Ba4O12SbScTa2 (space group P4/mmm) (-2% [110] uniaxial strain) was studied in PBEsol, where its mean transverse strain ε_trans equals 0.467 %.
TiNbN2 (space group P4/mmm) (+1.6% uniaxial strain along [001]) was studied in PBEsol, where its mean transverse strain ε_trans equals -0.268 %.
zincite (OZn) (-0.8% [1-100] uniaxial strain) was studied in PBE, where its mean transverse strain ε_trans equals 0.279 %.
Within r2SCAN, ordered Hf0.2Ti0.8N (space group I4/m) (+2% [001] uniaxial strain) is found to have a mean transverse strain ε_trans of -0.334 %.
wurtzite SiGe (space group P63mc) (+2.4% uniaxial strain along [11-20]) was studied in PBEsol, where its mean transverse strain ε_trans equals -0.453 %.
Within PBEsol, Mo2N (space group R-3m) (+1.5% [0001] uniaxial strain) is found to have a mean transverse strain ε_trans of -0.465 %.
Hg4S7SeZn4 (space group P3m1) (-4.5% [0001] uniaxial strain) was studied in PBE, where its mean transverse strain ε_trans equals 1.486 %.
Within PBE, CdMgS4Zn2 (space group P3m1) (-1% [0001] uniaxial strain) is found to have a mean transverse strain ε_trans of 0.284 %.